DFT results

Task: estimate the r2SCAN on r2SCAN+rVV10 geometries result for a Si atom (in a molecule with no bond to the surface; bonded to N and 3 C; one of 2 alike) of intact adsorbed SiMe3(NHSiMe3) on α-cristobalite SiO₂(101) with 4.9 Q³ silanols/nm² (surface coverage 0.61 nm⁻²).
Answer: Bader effective charge of silicon in the ground state 2.87 e, Bader charge on Si in the core-hole state, including the charge of the hole 2.08 e, Bader electrons gained by the adsorbate upon core-hole creation (overestimates the charge transfer) 0.06 and difference between the highest and lowest initial-state Si 2p3/2 shifts of like atoms 0.08 eV

Q: What does r2SCAN on r2SCAN+rVV10 geometries give for a Si atom (in Cl4Si2; bonded to Cl and Si, and to 2 N of the surface) of the adsorbed product of the step N-H* + N-Si(SiCl3)Cl2* → (N)2Si(SiCl3)Cl* + HCl (earlier: Si2Cl6 binds at N-H and loses Cl as HCl; SiCl3 = trichlorosilyl) on NH₂/NH-terminated β-Si₃N₄(0001) with 6.0 NH₂ nm⁻² and 6.0 NH nm⁻² (surface coverage 0.67 nm⁻²) (remark: the product may have lower forms)?
A: The Bader effective charge of silicon in the ground state is 2.24 e, the Bader charge on Si in the core-hole state, including the charge of the hole is 1.71 e and the Bader electrons gained by the adsorbate upon core-hole creation (overestimates the charge transfer) is 0.59.

Q: What does r2SCAN on r2SCAN+rVV10 geometries give for a surface Si atom (bonded to H and 2 Si, and to C of the adsorbate; 1.4 Å below the adsorbate-free surface's top heavy atom) beside reacted butanal (inserted into a surface Si-Si bond) on (2×1)-reconstructed Si(100) surface with one Si–OH and one Si–H per dimer, all Si–OH on the same side of the row (surface coverage 0.85 nm⁻²) (remark: other products may be lower)?
A: The Bader effective charge of silicon in the ground state is 1.32 e and the Bader charge on Si in the core-hole state, including the charge of the hole is -0.02 e.